When Au2ZnSnSe3S [Cm] is calculated with r2SCAN, the mean distance from the Au site to its 4 nearest neighbours is 2.645 Å.

When MgAu2SnSSe3 [Cm] is calculated with r2SCAN, the mean distance from the Au site to its 4 nearest neighbours is 2.645 Å.

We ran r2SCAN on Au2InGaSe2Te2 [C2] and found that its mean distance from the Au site to its 4 nearest neighbours is 2.710 Å.